DFT results

- Y2IrZn16 (space group R3m): r2SCAN Re ε_r at 633 nm wavelength -5.6, ε_2 at 633 nm 19
- HfGa2 (space group Imma): r2SCAN Re ε_r at 633 nm wavelength 6.8, ε_2 at 633 nm 27
- monoclinic Y6Ge2SbS3 (space group C2/m, no. 12): r2SCAN Re ε_r at 633 nm wavelength 5.8, ε_2 at 633 nm 9.5
- LaPtAuIn2 (space group P4/nmm): r2SCAN Re ε_r at 633 nm wavelength -5.7, ε_2 at 633 nm 14
- orthorhombic Pt2Ga (space group Pnma, no. 62): r2SCAN Re ε_r at 633 nm wavelength -5.6, ε_2 at 633 nm 24
- Ti4GaAl5 (space group P4/m): r2SCAN Re ε_r at 633 nm wavelength 0.42, ε_2 at 633 nm 19
- tetragonal Ca2Ni4ZnP3 (space group P-4m2, no. 115): r2SCAN Re ε_r at 633 nm wavelength -2.7, ε_2 at 633 nm 14
- orthorhombic ScMg6Zn6 (space group Immm, no. 71): r2SCAN Re ε_r at 633 nm wavelength -21, ε_2 at 633 nm 32
- tetragonal Ti4InGe7 (space group I-4m2, no. 119): r2SCAN Re ε_r at 633 nm wavelength 10, ε_2 at 633 nm 30
- tetragonal Sc3NiIr2 (space group P4/mmm, no. 123): r2SCAN Re ε_r at 633 nm wavelength -5.4, ε_2 at 633 nm 11
- tetragonal LuRhIn5 (space group P4/mmm, no. 123): r2SCAN Re ε_r at 633 nm wavelength -1.7, ε_2 at 633 nm 26
- ScRu2Sn (space group P4/mmm): r2SCAN Re ε_r at 633 nm wavelength 9.9, ε_2 at 633 nm 14
- LaMg2Cu (space group Cmcm): r2SCAN Re ε_r at 633 nm wavelength -13, ε_2 at 633 nm 24
- tetragonal NpCu2Ge2 (space group I4/mmm, no. 139): r2SCAN Re ε_r at 633 nm wavelength 0.58, ε_2 at 633 nm 18
- orthorhombic LaY2As3 (space group Immm, no. 71): r2SCAN+rVV10 Re ε_r at 633 nm wavelength 8.3, ε_2 at 633 nm 9.7
- cubic MnRuIrAl (space group F-43m, no. 216): r2SCAN Re ε_r at 633 nm wavelength 8.6, ε_2 at 633 nm 26
- tetragonal MgIr4 (space group I4/m, no. 87): r2SCAN Re ε_r at 633 nm wavelength -1.9, ε_2 at 633 nm 46
- Cu4Zn5Al (space group C2/m): r2SCAN Re ε_r at 633 nm wavelength -19, ε_2 at 633 nm 15
- monoclinic Ba2PdAg (space group P21/m, no. 11): r2SCAN Re ε_r at 633 nm wavelength 0.13, ε_2 at 633 nm 11
- orthorhombic BaNi2Ge (space group Pmmn, no. 59): r2SCAN Re ε_r at 633 nm wavelength -1.7, ε_2 at 633 nm 15
- orthorhombic LiY6Al5 (space group Cmmm, no. 65): r2SCAN Re ε_r at 633 nm wavelength 0.47, ε_2 at 633 nm 28
- La2MgPt4Sb3 (space group P-4m2): r2SCAN Re ε_r at 633 nm wavelength 2.7, ε_2 at 633 nm 15
- hexagonal CaPt3AuB (space group P6/mmm, no. 191): r2SCAN Re ε_r at 633 nm wavelength -5.3, ε_2 at 633 nm 20
- orthorhombic Hf2Fe2Al (space group Cmmm, no. 65): r2SCAN Re ε_r at 633 nm wavelength 3.9, ε_2 at 633 nm 26
- YMg3Al8 (space group P3m1): r2SCAN Re ε_r at 633 nm wavelength -22, ε_2 at 633 nm 29
- orthorhombic W2NiB2 (space group Immm, no. 71): r2SCAN Re ε_r at 633 nm wavelength 6.4, ε_2 at 633 nm 23
- thiospinel CuV2S4: r2SCAN Re ε_r at 633 nm wavelength 8.9, ε_2 at 633 nm 6.3
- monoclinic Sc3Ga4Al2 (space group C2/m, no. 12): r2SCAN Re ε_r at 633 nm wavelength 1.2, ε_2 at 633 nm 24
- Fe4Co3 (space group R-3m): r2SCAN Re ε_r at 633 nm wavelength 0.28, ε_2 at 633 nm 17
- tetragonal Fe3Sn (space group I4/mmm, no. 139): r2SCAN Re ε_r at 633 nm wavelength -3.7, ε_2 at 633 nm 13
- tetragonal VPt8 (space group I4/mmm, no. 139): r2SCAN Re ε_r at 633 nm wavelength -27, ε_2 at 633 nm 32
- cubic CaZrIr4 (space group F-43m, no. 216): r2SCAN Re ε_r at 633 nm wavelength -2.9, ε_2 at 633 nm 49